compound & space group & method & remark & result \\
\hline
Ga1 I1 Y1 & P$\bar{3}$m1 & GGA-PBEsol & - & logarithmic mean energy of the phonons that couple 13.7 meV; product of λ and the phonons' mean square energy 55 meV² \\
BaPb2F6 & Immm & r2SCAN meta-GGA & without LO-TO splitting & highest zone-center phonon frequency 315 cm⁻¹ \\